First-principles data

Calculations on C on Hf's site near the interface of amorphous HfO2 on amorphous SiO2 (0.1 Å into the amorphous SiO2 from interface 2, at a site bonded to 7 O) with r²SCAN (remark: one site in one model; a metastable level in HSE06; includes a wider rearrangement of the stack; involves a charge at which the stack's own anions bond to each other; not converged with the cell's size; its depth differs with its charge; the same calculation in HSE06 missed its lab check) yield a transition level above valence band of amorphous HfO2 (+2/+1) of 0.40 eV.
With HSE06, we obtain for interstitial H near the interface of amorphous HfO2 on amorphous Al2O3 (1.9 Å into the amorphous Al2O3 from interface 1, bonded to 1 O at charge +1, bonded to 2 Al at charge -1) (remark: one site in one model; not converged with the cell's size; this method missed its lab check) a transition level above valence band of amorphous HfO2 (+1/-1) of 3.93 eV, a transition level below conduction band of amorphous HfO2 (+1/-1) of 1.62 eV, a transition level above valence band of amorphous Al2O3 (+1/-1) of 4.01 eV and a transition level below conduction band of amorphous Al2O3 (+1/-1) of 1.42 eV.